SrCaSi (Pnma, orthorhombic) was studied in LAK, where its mass density equals 2.85 g/cm^3 and its decomposition energy (negative if stable) equals -21 meV atom⁻¹.
Within DFT-r2SCAN, Rh2O3 (R-3c) is found to have a mass density of 7.97 g/cm^3, a decomposition energy (negative if stable) of 7 meV atom⁻¹ and a cohesive energy of the solid of 4.77 eV per atom. Experiment gives it a density of 8.2 g/cm³ (rhombohedral).
Ag4Bi2O5 (Pnna, orthorhombic) was studied in DFT-r2SCAN, where its mass density equals 8.48 g/cm^3, its decomposition energy (negative if stable) equals 6 meV atom⁻¹ and its cohesive energy of the solid equals 3.42 eV per atom.
Within r2SCAN+rVV10, MnFe2B4 (Immm) is found to have a mass density of 6.32 g/cm^3, a decomposition energy (negative if stable) of 31 meV atom⁻¹, a cohesive energy of the solid of 5.79 eV per atom and a N(EF) of 0.26 per eV per atom.
Within r2SCAN+rVV10, Ge3Te2Se (P-3m1, trigonal) is found to have a mass density of 6.21 g/cm^3, a decomposition energy (negative if stable) of 64 meV atom⁻¹ and a cohesive energy of the solid of 3.38 eV per atom.
CaHgSe2 (Pmn21) was studied in r2SCAN+rVV10, where its mass density equals 5.22 g/cm^3, its decomposition energy (negative if stable) equals 212 meV atom⁻¹ and its cohesive energy of the solid equals 3.17 eV per atom.
SrCa(O2)2 (C2) was studied in DFT-r2SCAN, where its mass density equals 3.83 g/cm^3, its decomposition energy (negative if stable) equals 18 meV atom⁻¹ and its cohesive energy of the solid equals 4.65 eV per atom.
Sr4Fe6O13 (Iba2, orthorhombic) was studied in r2SCAN+U, where its mass density equals 5.09 g/cm^3 and its decomposition energy (negative if stable) equals 26 meV atom⁻¹.
Within r2SCAN+rVV10, Li5PS4Cl2 (Amm2, orthorhombic) is found to have a mass density of 2.01 g/cm^3, a decomposition energy (negative if stable) of 17 meV atom⁻¹ and a cohesive energy of the solid of 3.63 eV per atom.
Within r2SCAN+U, FeIrO4 (Cmmm, orthorhombic) is found to have a mass density of 8.14 g/cm^3, a decomposition energy (negative if stable) of -7 meV atom⁻¹ and a N(EF) of 0.10 per eV per atom.
Within DFT-r2SCAN, MnFeB3 (Cmcm, orthorhombic) is found to have a mass density of 5.83 g/cm^3, a decomposition energy (negative if stable) of 131 meV atom⁻¹, a cohesive energy of the solid of 5.48 eV per atom and a N(EF) of 0.39 per eV per atom.
Within optB86b-vdW, HfAg (P4/nmm) is found to have a mass density of 12.44 g/cm^3, a decomposition energy (negative if stable) of -29 meV atom⁻¹ and a N(EF) of 0.53 per eV per atom.
Within DFT-r2SCAN, Zr2Fe3Ge (P63/mmc) is found to have a mass density of 7.75 g/cm^3, a decomposition energy (negative if stable) of 40 meV atom⁻¹, a cohesive energy of the solid of 5.27 eV per atom and a N(EF) of 0.45 per eV per atom.
Within DFT-r2SCAN, NaCo2S4 (Pm) is found to have a mass density of 3.52 g/cm^3, a decomposition energy (negative if stable) of 53 meV atom⁻¹, a cohesive energy of the solid of 3.81 eV per atom and a N(EF) of 0.67 per eV per atom.
HfVF6 (Fm-3m, cubic) was studied in r2SCAN+U, where its mass density equals 4.22 g/cm^3 and its decomposition energy (negative if stable) equals 0 meV atom⁻¹.
KIrS2 (R-3m, rhombohedral) was studied in DFT-r2SCAN, where its mass density equals 6.14 g/cm^3, its decomposition energy (negative if stable) equals -48 meV atom⁻¹ and its cohesive energy of the solid equals 4.35 eV per atom.
NiTaO4 (I41md) was studied in r2SCAN+U, where its mass density equals 7.83 g/cm^3 and its decomposition energy (negative if stable) equals 90 meV atom⁻¹.
Within DFT-r2SCAN, Pt3In4 (R-3m) is found to have a mass density of 11.75 g/cm^3, a decomposition energy (negative if stable) of 62 meV atom⁻¹, a cohesive energy of the solid of 4.36 eV per atom and a N(EF) of 0.48 per eV per atom.
Within DFT-r2SCAN, La2TiN3 (Cmcm) is found to have a mass density of 6.65 g/cm^3, a decomposition energy (negative if stable) of 157 meV atom⁻¹, a cohesive energy of the solid of 6.00 eV per atom and a N(EF) of 0.42 per eV per atom.
Ni8PdS8 (Fm-3m, cubic) was studied in DFT-r2SCAN, where its mass density equals 5.34 g/cm^3, its decomposition energy (negative if stable) equals 23 meV atom⁻¹, its cohesive energy of the solid equals 4.27 eV per atom and its N(EF) equals 0.90 per eV per atom.
Li2Ti3O7 (P2_1/m, monoclinic) was studied in DFT-r2SCAN, where its mass density equals 3.43 g/cm^3, its decomposition energy (negative if stable) equals 20 meV atom⁻¹ and its cohesive energy of the solid equals 6.16 eV per atom.
Within DFT-r2SCAN, Nb2Ni3Ge (P6_3/mmc, hexagonal) is found to have a mass density of 9.04 g/cm^3, a decomposition energy (negative if stable) of 26 meV atom⁻¹, a cohesive energy of the solid of 5.50 eV per atom and a N(EF) of 0.52 per eV per atom.
Within DFT-r2SCAN, Mn5Fe3 (Cmmm, orthorhombic) is found to have a mass density of 7.25 g/cm^3, a decomposition energy (negative if stable) of 71 meV atom⁻¹, a cohesive energy of the solid of 3.70 eV per atom and a N(EF) of 0.54 per eV per atom.
Within DFT-r2SCAN, Ho2Ir2Be (C2/c, monoclinic) is found to have a mass density of 12.92 g/cm^3, a decomposition energy (negative if stable) of -1 meV atom⁻¹ and a N(EF) of 0.37 per eV per atom.
Within DFT-r2SCAN, Cu4O3 (I4_1/amd, tetragonal) is found to have a mass density of 6.06 g/cm^3, a decomposition energy (negative if stable) of 13 meV atom⁻¹ and a cohesive energy of the solid of 4.09 eV per atom. Measurements on it find a density of 6.04 g/cm³ (paramelaconite, tetragonal).
Within r2SCAN+U, SrV4O8 (P2_1/c, monoclinic) is found to have a mass density of 4.76 g/cm^3 and a decomposition energy (negative if stable) of 44 meV atom⁻¹.
Within DFT-r2SCAN, NdCdIn2 (P4/mmm, tetragonal) is found to have a mass density of 7.99 g/cm^3, a decomposition energy (negative if stable) of -16 meV atom⁻¹ and a N(EF) of 0.32 per eV per atom.
Nb5Ga3 (I4/mcm, tetragonal) (treated as non-magnetic) was studied in DFT-r2SCAN, where its mass density equals 8.27 g/cm^3, its cohesive energy of the solid equals 5.49 eV per atom and its N(EF) equals 0.558 per eV per atom.
Within r2SCAN+rVV10, Ga2SiSe (I-42d, tetragonal) is found to have a mass density of 4.47 g/cm^3, a decomposition energy (negative if stable) of 42 meV atom⁻¹ and a cohesive energy of the solid of 3.69 eV per atom.
AlB2-type BaGa2 was studied in r2SCAN+rVV10, where its mass density equals 5.39 g/cm^3, its decomposition energy (negative if stable) equals -48 meV atom⁻¹, its cohesive energy of the solid equals 3.34 eV per atom and its N(EF) equals 0.63 per eV per atom.
Ba8Y4CuMo3O24 (I4/m) was studied in DFT-HSE06, where its mass density equals 6.15 g/cm^3 and its decomposition energy (negative if stable) equals 30 meV atom⁻¹.
Within DFT-r2SCAN, Ca2Ga7Ge (P-4m2, tetragonal) is found to have a mass density of 5.27 g/cm^3, a decomposition energy (negative if stable) of 47 meV atom⁻¹, a cohesive energy of the solid of 3.16 eV per atom and a N(EF) of 0.21 per eV per atom.